SnSi5 (space group P-3m1) was studied in DFT (PBEsol), where its density of states N(E) averaged over approximately EF ± 0.4 eV equals 0.227 states/eV per atom.
Within M06-2X, TiZrHf4N4O6 (space group No. 8) (pressure: 6 GPa) is found to have a strong optical absorption onset E_onset at 10 μm⁻¹ of 6.811 eV, a reflectance at 589 nm of 11.56 %, a real refractive index (589 nm) of 2.030, an extinction coefficient at 589 nm of 0.000, a real refractive index (193 nm) of 2.491 and an extinction coefficient at 193 nm of 0.000.
ruthenium nickel platinum silicide (Ru2NiPtSi2) (space group No. 123) was studied in DFT (r2SCAN), where its bulk modulus K equals 241 GPa.
CuAl2-type dimolybdenum boride ((100) biaxial strain, ε∥ = +3%, ε⊥ = 0) was studied in mBEEF, where its calculated energy band gap equals 0.00 eV. As measured, unstrained Mo2B (I4/mcm) has a band gap of 0 eV (a metal, no gap).
ordered Sn0.5Ge0.5O (space group No. 7) was studied in rev-vdW-DF2, where its calculated energy band gap equals 1.81 eV.
Na2InGaTe4 (space group I-42m) was studied in DFT (PBEsol), where its hole effective mass mh* harmonically averaged over directions equals 0.891 m₀, its elastic modulus C11 equals 30.22 GPa, its elastic modulus C12 equals 27.84 GPa, its elastic modulus C13 equals 18.88 GPa and its elastic modulus C33 equals 42.39 GPa.
niobium gallium carbide (Nb3GaC2) (space group No. 194) was studied in DFT (PBEsol) (remark: without LO-TO splitting), where its maximum zone-center phonon frequency (no LO-TO splitting) equals 655 cm-1.
Within PET-OMat-S (machine-learned potential), Hg6S4SeTe (space group No. 156) (-3% strain applied along the [11-20] axis) is found to have an energy relative to the unstrained structure of 3.122 meV/atom and a uniaxial stress (tension positive) of -1.105 GPa.
Within DFT (PBEsol), terbium silver sulfide (TbAgS2) (space group No. 166) is found to have an average volume per atom of 20.2 A^3/atom.
Within MS-B86bl, Al4N2PAs (space group No. 8) (using the Ga4N2PAs cell parameters) is found to have a density of states N(E) averaged over approximately EF ± 0.2 eV of 0.068 states/eV per atom.
Pb4Si7C (space group No. 6) was studied in DFT (PBEsol), where its E_form equals 0.37 eV atom⁻¹.
Within MACE-MPA-0 (machine-learned potential), ZnAg2SiSSe3 (space group No. 8) is found to have a softest optical mode frequency at q = 0 (negative if unstable) of 40.74 cm-1.
CaZn intermetallic (space group No. 62) was studied in DFT (PBEsol), where its E_form equals -0.22 eV atom⁻¹.
Within rSCAN, Ga2B2As3Sb (space group P3m1) is found to have an average volume per atom of 19.4 A^3/atom.
cubic calcium metasilicate perovskite ((001) biaxial strain, ε = -1.5%) was studied in DFT (r2SCAN), where its energy relative to the unstrained structure equals 5.881 meV/atom and its mean biaxial stress (tension positive) equals -6.658 GPa.
MoPt5Cu4 intermetallic (space group No. 123) ((001) biaxial strain, ε = +1%) was studied in DFT (r2SCAN), where its lattice strain Δd/d0 of the (001) planes equals -1.520 %.